DFT results

We ran r2SCAN ΔSCF on r2SCAN+rVV10 geometries on a surface Hf atom (bonded to 6 O, and to F of the adsorbate; 1.0 Å below the adsorbate-free surface's top heavy atom; Hf-O 2.00 to 2.36 Å, Hf-adsorbate F 1.97 Å) beside reacted NF3 (split into NO (with O from the slab, on O) and 3 × F (on Hf)) on (001)-oriented monoclinic HfO$_2$ after surface hydroxylation (7.6 × 10¹⁴ OH/cm² in bridging sites) (surface coverage 0.95 nm⁻²) (remark: its lab check passed, but had no case like this; its calibration, in a metal, may not carry over; other products may be lower; less sure for a transition metal in a compound) and found that its core-level Hf 4f7/2 binding energy (from the vacuum level of the adsorbate-free surface, calibrated to one measured line) is 21.28 eV.
We ran RPBE ΔSCF on r2SCAN+rVV10 geometries on a Hf atom (bonded to 4 Br, and to 3 N of the surface) of intact adsorbed HfBr4 on TiN(111) slab capped by a complete layer of NH in place of the next N plane (surface coverage 1.08 nm⁻²) (remark: its lab check passed, but had no case like this; an idealized termination; its calibration, in a metal, may not carry over; less sure for a transition metal in a compound) and found that its core-level Hf 4f7/2 binding energy (from the Fermi level, calibrated to one measured line) is 16.37 eV.
When a Hf atom (bonded to 4 N, and to O of the surface) of intact adsorbed Hf(NEt2)4 on non-crystalline Al$_2$O$_3$ carrying 7.2 OH per nm² of surface (surface coverage 0.45 nm⁻²) is calculated with r2SCAN ΔSCF on r2SCAN+rVV10 geometries (remark: its lab check passed, but had no case like this; one small patch, and a learned potential made the glass; the surface is metastable, as it has a lower form; its calibration, in a metal, may not carry over; at best metastable, as a reacted form is lower; less sure for a transition metal in a compound), the core-level Hf 4f7/2 binding energy (from the vacuum level of the adsorbate-free surface, calibrated to one measured line) is 19.53 eV.